First-principles data

We ran DFT (LDA) on HgPbSTe (R3m) (at 2 GPa) and found that its volume is 31 Å^3/atom.
When tetragonal SnP (under biaxial strain of -3% in the (001) plane) is calculated with DFT (PBE), the volume is 22 Å^3/atom.
When trigonal PtOTe (P3m1) is calculated with r2SCAN+rVV10, the volume is 16 Å^3/atom.
When Cs2FCl (R-3m) (-1.2% biaxial strain in the (0001) plane) is calculated with DFT (r2SCAN), the volume is 34 Å^3/atom.